Calculated properties

| formula | space group | lab value | functional | theoretical density from the RPA equilibrium volume [g cm⁻³] |
|---|---|---|---|---|
| mullite-type Al$_{5}$O$_{6}$(BO$_{3}$) | - | density = 2.92 g/cm³ (ceramic, 99% dense) | derived from the RPA on the volume (on r2SCAN's orbitals) | 2.901 |
| tetragonal BaCu$_{2}$O$_{2}$ | I4$_{1}$/amd | - | derived from the RPA on the volume (on r2SCAN's orbitals) | 5.97 |
| YCuI | P-3m1 | - | derived from the RPA on the volume (on r2SCAN's orbitals) | 5.629 |
| orthorhombic ScNiH$_{3}$ | Cmcm | - | derived from the RPA on the volume (on r2SCAN's orbitals) | 4.47 |
| tetragonal MoNi$_{9}$Ga$_{2}$ | P4/mmm | - | derived from the RPA on the volume (on r2SCAN's orbitals) | 9.15 |
| rhombohedral UNbC$_{2}$ | R$\bar{3}$m | - | derived from the RPA on the volume (on r2SCAN's orbitals) | 11.84 |
| orthorhombic Pt$_{2}$HfSi | Pnma | - | derived from the RPA on the volume (on r2SCAN's orbitals) | 15.55 |
| beta-YPS | - | density = 4.05 g/cm³ (keiviite, monoclinic, thortveitite group) | derived from the RPA on the volume (on r2SCAN's orbitals) | 4.01 |
| tetragonal RbLiCdTe$_{2}$ | I$\bar{4}$m2 | - | derived from the RPA on the volume (on r2SCAN's orbitals) | 4.848 |
| cubic indium digermanate | Fd$\bar{3}$m | - | derived from the RPA on the volume (on r2SCAN's orbitals) | 7.05 |
| kotoite (trimagnesium diborate) | - | density = 3.04 g/cm³ (kotoite) | derived from the RPA on the volume (on r2SCAN's orbitals) | 3.103 |
| layered LiMoO$_{2}$ | R$\bar{3}$m | - | derived from the RPA on the volume (on r2SCAN's orbitals) | 6.25 |
| tetragonal LaThH$_{4}$ | P4/mmm | - | derived from the RPA on the volume (on r2SCAN's orbitals) | 7.40 |
| cubic Rh$_{7}$In | Fm$\bar{3}$m | - | derived from the RPA on the volume (on r2SCAN's orbitals) | 12.03 |
| MgO | Fm-3m | density = 3.6 g/cm³ (periclase, 298 K) | derived from the RPA on the volume (on r2SCAN's orbitals) | 3.613 |
| tetragonal KCuZnTe$_{2}$ | I$\bar{4}$m2 | KCuZnTe2 (tetragonal, I4/mmm): density = 5.172 g/cm³ (X-ray density) | derived from the RPA on the volume (on r2SCAN's orbitals) | 5.189 |
| tetragonal Cu$_{2}$BeI$_{4}$ | I$\bar{4}$2m | - | derived from the RPA on the volume (on r2SCAN's orbitals) | 5.257 |
| ZrFe4Al | F-43m | - | derived from the RPA on the volume (on r2SCAN's orbitals) | 6.94 |
| trigonal ordered WTe$_{0.5}$S$_{1.5}$ | P3m1 | - | derived from the RPA on the volume (on r2SCAN's orbitals) | 8.40 |
| orthorhombic BaTa$_{6}$O$_{16}$ | Amm2 | - | derived from the RPA on the volume (on r2SCAN's orbitals) | 8.19 |
| diaspore-type scandium oxide hydroxide | - | ScO(OH) (orthorhombic, Cmcm): density = 3020 kg/m³ | derived from the RPA on the volume (on r2SCAN's orbitals) | 3.256 |
| orthorhombic magnesium hydroxide fluoride | Pnma | Mg(OH)F (phase not stated): density = 2.743 g/cm³ (X-ray density, X-ray cell volume) | derived from the RPA on the volume (on r2SCAN's orbitals) | 2.778 |
| ZrCuSiAs | P4/nmm | - | derived from the RPA on the volume (on r2SCAN's orbitals) | 6.62 |
| Ba2ZnO3 | C2/c | - | derived from the RPA on the volume (on r2SCAN's orbitals) | 6.17 |
| tetragonal AgIn$_{3}$As$_{2}$Se$_{2}$ | P$\bar{4}$m2 | - | derived from the RPA on the volume (on r2SCAN's orbitals) | 5.63 |
| HfTaC2 | R-3m | Ta0.5Hf0.5C (alloy, rock salt, Fm-3m): density = 13.6 g/cm³ (X-ray diffraction) | derived from the RPA on the volume (on r2SCAN's orbitals) | 13.72 |
| orthorhombic Ag$_{2}$SnSeS$_{2}$ | Cmc2$_{1}$ | - | derived from the RPA on the volume (on r2SCAN's orbitals) | 5.21 |
| orthorhombic caesium dihydrogen arsenate | Fdd2 | CsH2AsO4 (I-42d): density = 3.53 g/cm³ (single crystal) | derived from the RPA on the volume (on r2SCAN's orbitals) | 3.512 |
| HfCuSi2 | P4/nmm | - | derived from the RPA on the volume (on r2SCAN's orbitals) | 8.21 |
| orthorhombic Be$_{2}$PN$_{3}$ | Cmc2$_{1}$ | - | derived from the RPA on the volume (on r2SCAN's orbitals) | 3.224 |
| orthorhombic strontium zirconium trioxide | Pnma | density = 5.48 g/cm³ | derived from the RPA on the volume (on r2SCAN's orbitals) | 5.46 |
| cubic Ba$_{2}$Ta$_{2}$O$_{7}$ | Fd$\bar{3}$m | - | derived from the RPA on the volume (on r2SCAN's orbitals) | 7.73 |